DFT results

rev-vdW-DF2//r2SCAN+rVV10 run on bare Cu(111), RuO4 adsorbed on a full inhibitor layer of 1,2,4-triazole (bound by triazole → C2H2N3* + ½ H2; 5.4 per nm²), less one molecule per cell,, 1.48 nm² cell (remark: not checked against measurements; the inhibitors move aside, over an unknown barrier) finished: energy change on adsorption of the intact molecule (negative if bound) = -2.28 eV